Ti2RuAu (space group P4/mmm), (110) surface, 8.6 Å film / HSE06 / work function: 4.40 eV
(001)-oriented YScIr surface (space group Pnma), 12.8 Å thick film / PBEsol / work function: 3.05 eV
Fe2B (diiron boride) (space group I4/mcm), (100) surface plane, 10.0 Å thick film / HSE06 (remark: doubtful) / work function: 3.29 eV; vs experiment: Fe2B (I4/mcm): work function 3.3 eV
HfTaSe2Te2 (space group P2/m), 2D sheet, number of layers: 3 / rMGGAC / work function: 4.74 eV
HfZrAsP (space group P-3m1), (11-20) surface, 9.2 Å film / r²SCAN / work function: 3.92 eV
(010)-oriented TiNbMoCo surface (space group Imm2), 4.3 Å thick film / HSE06 / work function: 3.92 eV
(11-20)-oriented BaMg2Ag4Zn surface (space group R-3m), 11.5 Å thick film / BEEF-vdW / work function: 3.57 eV
(010)-oriented MgZn3O4 surface (space group P2_1/m), 4.5 Å thick film / LDA / work function: 4.54 eV
(101)-oriented Al8Si surface (space group I4/mmm), 14.4 Å thick film / HSE06 / work function: 4.18 eV
(100)-oriented MnFeCoNi surface (space group I-4m2), 3.5 Å thick film / r²SCAN / work function: 4.43 eV
Y3Rh2PdIn3 (space group P-62m), (10-10) surface, 12.9 Å film / rev-vdW-DF2 / work function: 3.63 eV
(001)-oriented Mo3Zn2N surface (space group P4_132), 5.0 Å thick film / vdW-DF-C09 / work function: 3.95 eV
CaRuSn, (100) film, about 9 Å thick (on the ordered crystal's own axes) / LDA / work function: 3.84 eV
AgP2VS6, sheet / WC (remark: not the ground state) / work function: 5.43 eV
(001)-oriented Pt8In surface (space group I4/mmm), 7.9 Å thick film / HSE06 / work function: 5.41 eV
(010)-oriented MnAlB surface (space group C2/m), 5.8 Å thick film / r2SCAN+rVV10 / work function: 4.46 eV
(100)-oriented SrAuGa2Sn surface (space group Imm2), 8.7 Å thick film / LDA / work function: 3.78 eV
(111)-oriented bcc sodium surface, 19.3 Å thick film / HSE06 / work function: 2.62 eV; vs experiment: Na (bcc, Im-3m): work function 2.75 eV
(11-20)-oriented PdNi2InSb surface (space group P3m1), 4.2 Å thick film / r²SCAN / work function: 4.46 eV
(0001)-oriented Mo3InS3 surface (space group P6_3/m), 8.8 Å thick film / PBEsol / work function: 4.48 eV
(100)-oriented IrCoNi2Al4 surface (space group I4mm), 8.0 Å thick film / PBEsol / work function: 4.96 eV
La2YRhPd2Sn3 (space group Amm2), (010) surface, 13.1 Å film / PBEsol / work function: 2.78 eV
(10-10)-oriented LaIr surface (space group P6_3/mmc), 3.8 Å thick film / HSE06 / work function: 2.20 eV
V3Rh7, (100)-oriented film, approx. thickness: 13 Å, orientation: {110} (parent cubic basis), substitution: Pt for outermost Rh / PBEsol / work function: 4.46 eV